First-principles data

| compound | system | theory | remark | optical relative permittivity parallel to a | b-axis optical permittivity | optical permittivity ε_∞ along c |
|---|---|---|---|---|---|---|
| perovskite-type SrZrO₃ in which zinc replaces 1 of the strontium atoms in 8 formula units | stress-free, space group Pm, pseudocubic axes a ≤ b ≤ c | PBEsol on r²SCAN+rVV10 geometries | this method missed its lab check | 4.76 | 4.67 | 4.64 |
| B-doped rutile TiO₂ with 1 B replacing Ti and 1 interstitial H per 16 formula units | lowest arrangement found, stress-free, space group P1, the ideal rutile cell's axes a ≤ b | PBEsol | the same calculation in PBEsol on the r2SCAN+rVV10 structure missed its lab check; the rutile cell can't hold a distortion that may lower it | 6.74 | 6.80 | 8.00 |
| perovskite BaTiO3 with 2 In for Ti and 1 O vacancy in 8 formula units | lowest arrangement found, stress-free, space group P1, pseudocubic axes a ≤ b ≤ c | PBEsol on r²SCAN+rVV10 geometries | this method missed its lab check | 5.33 | 5.33 | 5.17 |
| perovskite-type SrTiO₃ in which lead replaces 2 of the strontium atoms in 8 formula units | one quasi-random cell, stress-free, space group Pm, pseudocubic axes a ≤ b ≤ c | PBEsol | the same calculation in PBEsol on the r2SCAN+rVV10 structure missed its lab check; its symmetry isn't settled | 6.58 | 6.37 | 6.33 |
| a (111) superlattice of perovskite BaTiO3 and CaTiO3 | 3 and 1 cation planes in turn, stress-free, space group P1, pseudocubic axes a ≤ b ≤ c | PBEsol on r²SCAN+rVV10 geometries | this method missed its lab check | 6.20 | 6.17 | 5.51 |
| rutile TiO2 with 4 Sb for Ti and 1 Ti vacancy in 16 formula units | lowest arrangement found, stress-free, space group C2/m, the ideal rutile cell's axes a ≤ b | PBEsol on r²SCAN+rVV10 geometries | this method missed its lab check; the rutile cell can't hold a distortion that may lower it | 5.77 | 5.83 | 6.87 |